r²SCAN+rVV10 predicts that Ta2CO7 (P-1, no. 2) has a cell volume per atom of 12.2 A^3/atom. r²SCAN+rVV10 predicts that ZnBe2Te3 (Cc, no. 9) has a cell volume per atom of 24.2 A^3/atom. DFT-r2SCAN gives ZrNbAl (Amm2, no. 38) a cell volume per atom of 18.6 A^3/atom. DFT-r2SCAN gives Nb10V14GaSn7H2 (Pmmm, no. 47) a cell volume per atom of 16.2 A^3/atom. DFT-r2SCAN gives Sc2WO5 (P21/c, no. 14) a cell volume per atom of 11.4 A^3/atom. DFT-r2SCAN predicts that Al9P (P4/m) has a cell volume per atom of 15.7 A^3/atom. BEEF-vdW gives Rb3CaY3Te7 (P3m1, no. 156) a cell volume per atom of 38.4 A^3/atom. r²SCAN+rVV10 gives Hf2Si3Bi2 (P21/m) a cell volume per atom of 21.1 A^3/atom. r²SCAN+rVV10 gives Bi2NiSiS6 (I4/mcm, no. 140) a cell volume per atom of 21.0 A^3/atom. r²SCAN+rVV10 gives LaAl3O6 (C2/c, no. 15) a cell volume per atom of 11.3 A^3/atom. DFT-r2SCAN predicts that BaGa2GeTe5 (P21, no. 4) has a cell volume per atom of 34.9 A^3/atom. DFT-r2SCAN predicts that Pt2TiGe (I4/mmm, no. 139) has a cell volume per atom of 15.5 A^3/atom.